Calculated properties

crystal, space group, case, functional, remark, result
Ga2Al3, No. 166, "Sn at the Al position (Sn_Al) (next to 6 Al and 6 Ga), sublattice concentration 1/21", PBEsol, -, electronic density of states near the Fermi level (within about 0.4 eV) 0.379 states/eV per atom
Ga3AlNAs3, No. 25, -, r2SCAN, -, electronic density of states near the Fermi level (within about 0.4 eV) 0.026 states/eV per atom
ScPdNi4, F-43m, "neutral Sc vacancy, 24-atom cell", r2SCAN+rVV10, -, electronic density of states near the Fermi level (within about 0.4 eV) 1.333 states/eV per atom
PdSe2, Pa-3, "Sn substituting for Pd, 1 in 8", mBEEF, -, electronic density of states near the Fermi level (within about 0.4 eV) 0.556 states/eV per atom
Ti4GaSn, No. 187, "Ge at the Ga position (Ge_Ga), sublattice concentration 1/6", HSE06, -, electronic density of states near the Fermi level (within about 0.4 eV) 0.523 states/eV per atom
In2BSb3, No. 119, "Se at the Sb position (Se_Sb) (next to 2 B), sublattice concentration 1/15", HISS, "doubtful: a missing or small moment may come from starting with too little spin, or none", electronic density of states near the Fermi level (within about 0.4 eV) 0.116 states/eV per atom
ZrIrGa2, No. 63, "Ti at the Zr position (Ti_Zr), sublattice concentration 1/8", r2SCAN, -, electronic density of states near the Fermi level (within about 0.4 eV) 0.434 states/eV per atom
HfRuCoAl, No. 216, "Zn at the Al position (Zn_Al), sublattice concentration 1/8", rev-vdW-DF2, -, electronic density of states near the Fermi level (within about 0.4 eV) 0.373 states/eV per atom
V2NbTa2C5, No. 166, "N at the C position (N_C) (next to 3 Nb and 3 V), sublattice concentration 1/20", HSEsol, "doubtful: the cells may differ in a second way, such as a distortion that only some of them made, so their differences needn't come from the stated change", electronic density of states near the Fermi level (within about 0.4 eV) 0.256 states/eV per atom
GdPdCd, No. 189, -, HSE06, -, electronic density of states near the Fermi level (within about 0.4 eV) 0.538 states/eV per atom; spin polarization ratio near the Fermi energy 13.58 %; largest on-site spin moment 7.252 μB
AuIn2, Fm-3m, -, SG4, -, electronic density of states near the Fermi level (within about 0.4 eV) 0.337 states/eV per atom
Ba4Sc3O10, No. 139, "Sr at the Ba position (Sr_Ba) (12-fold site), sublattice concentration 1/8", r2SCAN+D3(BJ)+SOC, -, electronic density of states near the Fermi level (within about 0.4 eV) 0.959 states/eV per atom